## tetragonal Mg-Zn compound Mg₄Zn₃ (space group I4/mmm)
DFT-r2SCAN results
average QTAIM atomic volume of Mg: 12.3 Å3
average QTAIM atomic volume of Zn: 26.6 Å3

## tetragonal Sc-W-Rh compound ScWRh₆ (space group P4/mmm)
DFT-r2SCAN results
average QTAIM atomic volume of Sc: 9.2 Å3
average QTAIM atomic volume of W: 13.1 Å3
average QTAIM atomic volume of Rh: 15.5 Å3

## monoclinic C₁₄H₁₀Cl₂N₄ (space group C2/c)
r2SCAN+rVV10 results
average QTAIM atomic volume of C: 10.1 Å3
average QTAIM atomic volume of H: 5.7 Å3
average QTAIM atomic volume of N: 14.4 Å3
average QTAIM atomic volume of Cl: 28.9 Å3

## monoclinic rubidium chromium hafnium oxide (RbCr₂HfO₈) (space group C2/m)
r2SCAN+U results
average QTAIM atomic volume of Rb: 27.3 Å3
average QTAIM atomic volume of Cr: 7.6 Å3
average QTAIM atomic volume of Hf: 10.1 Å3
average QTAIM atomic volume of O: 18.0 Å3